Calculations on Cl substituting for Se in an isolated 2H-WSe2 monolayer biaxially stretched by 4% with r2SCAN+rVV10 yield a charge state with the lowest formation energy at midgap EF of 1 e.
With r2SCAN+rVV10, we obtain for a single-atom F adsorbate on the Se face of unsupported Janus 2H MoSSe monolayer a charge state with the lowest formation energy at midgap EF of -1 e.
With HSE06 hybrid DFT, we obtain for Te on Se's site in free-standing monolayer 1T-ZrSe2 a charge state with the lowest formation energy at midgap EF of 0.00 e and a single stable charge state of 0.00 e.
With r2SCAN+rVV10, we obtain for titanium atom replacing selenium in a free-standing 2H-MoSe2 monolayer a charge state with the lowest formation energy at midgap EF of 0.00 e.
Calculations on an adatom of Cu on free-standing monolayer 2H-MoS2 with r2SCAN+rVV10 yield a charge state with the lowest formation energy at midgap EF of 1 e.
With dielectric-dependent range-separated hybrid r2SCAN, we obtain for isolated Se adatom on an unsupported hBN monolayer a charge state with the lowest formation energy at midgap EF of 0.00 e, a stable charge state, max. of 1 e and a smallest stable q (signed) of -1 e.
Calculations on neighbouring upper- and lower-sublayer S vacancies in free-standing monolayer 1T-ZrS2 with r2SCAN+rVV10 (remark: a further charge may be stable) yield a charge state with the lowest formation energy at midgap EF of 2 e.
With rev-vdW-DF2, we obtain for free-standing TiS3 monolayer with Re at the Ti site a charge state with the lowest formation energy at midgap EF of 1 e.
Calculations on a vacancy of Pd in free-standing monolayer PdS2 (pentagonal) with HSE06 hybrid DFT yield a charge state with the lowest formation energy at midgap EF of 0.00 e, a stable charge state, max. of 0.00 e and a smallest stable q (signed) of -1 e.
Calculations on an adatom of F on free-standing monolayer 2H-MoTe2 with dielectric-dependent range-separated hybrid r2SCAN yield a charge state with the lowest formation energy at midgap EF of -1 e, a stable charge state, max. of 1 e and a smallest stable q (signed) of -1 e.
Calculations on Si on an outer site of N in free-standing monolayer WSi2N4 with HSE06 hybrid DFT yield a charge state with the lowest formation energy at midgap EF of -1 e, a stable charge state, max. of 0.00 e and a smallest stable q (signed) of -1 e.
With r2SCAN+rVV10, we obtain for a vacancy of Hf in free-standing monolayer 1T-HfS2 a charge state with the lowest formation energy at midgap EF of 0.00 e.